First-principles data

Within PBEsol against the same mixture relaxed again, NdFe6Ga6 (Immm, #71) (compare: mixture) is found to have a PBEsol decomposition energy ΔE_decomp (compound minus competing-phase mixture) of -21 meV/atom. Within rev-vdW-DF2, Nb3MoSe8 (Pm, #6) is found to have an atomic volume of 21.3 Å³ per atom. RbSi2O4(OH) (C2/m, #12) was studied in r2SCAN meta-GGA, where its total magnetic moment per atom equals 0.00 μB/atom. Within r2SCAN meta-GGA, cubic spinel zinc indate is found to have an atomic volume of 12.7 Å³ per atom.